compound; space group; theory; shear modulus of elasticity [GPa]; modulus of elasticity [GPa]; Poisson's ratio; ρ_calc [g/cc]; inverse volume compressibility [GPa]; universal anisotropy index A^U; observed
C11H15N3O5; P-1; r2SCAN+rVV10; 5.8; 15.6; 0.34; 1.52; 14.6; 5.0; -
CrMn2GeC; I4/mcm; r²SCAN; 29.2; 80.6; 0.38; 6.90; 111; 52; -
orthorhombic ScHf2Sb; Cmcm, orthorhombic; r²SCAN; 50.3; 128; 0.27; 9.47; 93.3; 0.86; -
tetragonal AgIn5S8; P-42m, tetragonal; r2SCAN+rVV10; 15.4; 40.3; 0.31; 4.43; 33.6; 1.8; AgIn5S8 (spinel, Fd-3m): density = 4.85 g/cm³ (experimental, not X-ray)